{"formula": "trigonal Ni2Al3", "sg": "P-3m1, No. 164", "case": "unsupported nanowire of diameter 0.59 nm with its axis along [0001], made, 10 atoms/cell, cell formula Al6Ni4, 300 K, I ∥ wire axis", "xc": "PBEsol on rescaled r²SCAN geometries", "remark": "not checked against measurements; gapped, so only thermal carriers conduct and the value is very unsure", "Sharvin conductance [G₀]": 0.517, "area-specific ballistic conductance G_bal/A [×10¹⁵ S/m²]": 0.144, "Sharvin conductance per unit area relative to the bulk value": 0.313, "conductivity relative to bulk at the same constant relaxation time": 0.0981}
{"formula": "cubic nickel", "sg": "Fm-3m, No. 225", "case": "unsupported nanowire of diameter 0.59 nm with its axis along [100], made, 9-atom repeat unit, axial transport at 300 K", "xc": "r²SCAN on rescaled PBEsol geometries", "remark": "not checked against measurements", "Sharvin conductance [G₀]": 4.86, "area-specific ballistic conductance G_bal/A [×10¹⁵ S/m²]": 1.38, "Sharvin conductance per unit area relative to the bulk value": 0.822, "conductivity relative to bulk at the same constant relaxation time": 0.900, "majority-spin ballistic conductance fraction G_maj/(G_maj + G_min) [%]": 52}
{"formula": "tetragonal Al3Hf", "sg": "I4/mmm, No. 139", "case": "unsupported nanowire of diameter 1.15 nm with its axis along [100], made, D0₂₂ structure, 24 atoms per repeat, Al18Hf6, 300 K, current along the wire axis", "xc": "r2SCAN meta-GGA", "remark": "not checked against measurements; partly reconstructed from the ideal cut", "Sharvin conductance [G₀]": 5.22, "area-specific ballistic conductance G_bal/A [×10¹⁵ S/m²]": 0.389, "Sharvin conductance per unit area relative to the bulk value": 0.746, "conductivity relative to bulk at the same constant relaxation time": 0.280}
{"formula": "cubic osmium monosilicide", "sg": "Pm-3m, No. 221", "case": "unsupported nanowire of diameter 0.79 nm with its axis along [110], made, 16 atoms/cell, cell formula Os8Si8, 300 K, I ∥ wire axis", "xc": "r2SCAN meta-GGA", "remark": "not checked against measurements; magnetic here, unlike the bulk, perhaps spuriously", "Sharvin conductance [G₀]": 5.10, "area-specific ballistic conductance G_bal/A [×10¹⁵ S/m²]": 0.808, "Sharvin conductance per unit area relative to the bulk value": 1.77, "conductivity relative to bulk at the same constant relaxation time": 0.999, "majority-spin ballistic conductance fraction G_maj/(G_maj + G_min) [%]": 41}
{"formula": "hexagonal rhenium", "sg": "P63/mmc, No. 194", "case": "unsupported nanowire of diameter 0.65 nm with its axis along [0001], made, 10-atom repeat unit, axial transport at 300 K", "xc": "PBEsol on rescaled r²SCAN geometries", "remark": "not checked against measurements", "ballistic conductance for a Fermi level shift of -0.2 eV [G₀]": 7.49, "ballistic conductance for a Fermi level shift of -0.1 eV [G₀]": 6.61, "ballistic conductance for a Fermi level shift of +0.1 eV [G₀]": 6.00, "ballistic conductance for a Fermi level shift of +0.2 eV [G₀]": 6.05}
{"formula": "AuAl2", "sg": "Fm-3m", "case": "free-standing 0.83 nm diameter [100] nanowire, 18 atoms per repeat, as Al12Au6, 300 K, current along the wire", "xc": "PBEsol on rescaled r²SCAN geometries", "remark": "not checked against measurements", "Sharvin conductance [G₀]": 3.54, "area-specific ballistic conductance G_bal/A [×10¹⁵ S/m²]": 0.508, "Sharvin conductance per unit area relative to the bulk value": 0.684, "conductivity relative to bulk at the same constant relaxation time": 0.343}
{"formula": "HfSi2", "sg": "Cmcm", "case": "free-standing 0.47 nm diameter [100] nanowire, 4 atoms per repeat, as HfSi3, 300 K, current along the wire", "xc": "RPBE on rescaled r²SCAN geometries", "remark": "not checked against measurements", "Sharvin conductance [G₀]": 2.02, "area-specific ballistic conductance G_bal/A [×10¹⁵ S/m²]": 0.867, "Sharvin conductance per unit area relative to the bulk value": 2.28, "conductivity relative to bulk at the same constant relaxation time": 2.81, "majority-spin ballistic conductance fraction G_maj/(G_maj + G_min) [%]": 51}
{"formula": "trigonal Cu2Al3", "sg": "P-3m1, No. 164", "case": "unsupported nanowire of diameter 0.48 nm with its axis along [10-10], made, 9 atoms/cell, cell formula Al5Cu4, 300 K, I ∥ wire axis", "xc": "r2SCAN meta-GGA", "remark": "not checked against measurements; partly reconstructed from the ideal cut", "ballistic conductance for a Fermi level shift of -0.2 eV [G₀]": 2.23, "ballistic conductance for a Fermi level shift of -0.1 eV [G₀]": 1.97, "ballistic conductance for a Fermi level shift of +0.1 eV [G₀]": 2.01, "ballistic conductance for a Fermi level shift of +0.2 eV [G₀]": 2.28}